With MACE-MPA-0 (machine-learned potential), we obtain for a neutral Sn vacancy in monoclinic Cu2SnS2Se (Cm, No. 8) (36-site supercell, all Δμ = 0 relative to the elemental phases) a formation enthalpy of 1.9 eV.

Calculations on a neutral Cd vacancy in cubic Rb2CaCdF6 (Fm-3m, No. 225) (40-site supercell, all Δμ = 0 relative to the elemental phases) with SevenNet-0+D3(BJ) (machine-learned potential) yield a formation enthalpy of 7.3 eV.

With PET-OMat-S (machine-learned potential), we obtain for a neutral B interstitial in ZrCoCu2 (I4/mmm) (36-atom cell, from the pure elements) a formation enthalpy of 0.6 eV.

With HSE06+D3(BJ), we obtain for a neutral Ta vacancy in trigonal TaSn2S4Se2 (P-3m1, No. 164) (36-site supercell, all Δμ = 0 relative to the elemental phases) (remark: doubtful: it includes the strain energy of another functional's geometry) a formation enthalpy of 3.7 eV.

With r2SCAN+SOC, we obtain for neutral In on the Zn site (site 3 of 3) in monoclinic Zn12In (C2/m, No. 12) (in the indium-rich limit, using a cell of 26 atoms) (remark: doubtful: it includes the strain energy of another functional's geometry) a formation enthalpy of 0.3 eV.

With HSE06, we obtain for a neutral Rb vacancy (site 1 of 2) in rhombohedral Rb3LaCl6 (R-3, No. 148) (30-site supercell, all Δμ = 0 relative to the elemental phases) (remark: doubtful: it includes the strain energy of another functional's geometry) a formation enthalpy of 5.9 eV.

With SCAN, we obtain for neutral interstitial Pt in hexagonal MgPt2Ga (P6_3/mmc, No. 194) (32-site supercell, all Δμ = 0 relative to the elemental phases) (remark: doubtful: it includes the strain energy of another functional's geometry) a formation enthalpy of -1.1 eV.

Calculations on a neutral Ar interstitial in FeZnSnO4 (Imma) (28-atom cell, from the pure elements) with PBEsol yield a formation enthalpy of 5.6 eV.

With r2SCAN+SOC, we obtain for neutral In on the Ag site in cubic AgIn2 (Fm-3m, No. 225) (in the indium-rich limit, using a cell of 24 atoms) (remark: doubtful) a formation enthalpy of 0.1 eV.

With PET-MAD-S 1.6 (machine-learned potential), we obtain for a neutral Au vacancy in tetragonal AuGa2Se4 (P-42m, No. 111) (28-site supercell, all Δμ = 0 relative to the elemental phases) a formation enthalpy of -0.2 eV.

With PET-MAD-S 1.6 (machine-learned potential), we obtain for a neutral Ga-on-Sb antisite in Y8GaSb3Te4 (R-3m) (32-atom cell, from the pure elements) a formation enthalpy of 1.6 eV.

With PBEsol, we obtain for a neutral Sr vacancy (4-fold site) in orthorhombic Sr5Pd2Ag (Fmmm, No. 69) (32-site supercell, all Δμ = 0 relative to the elemental phases) (remark: doubtful: it relaxed to a cell whose proportions differ from the given one's by over 8%) a formation enthalpy of 0.8 eV.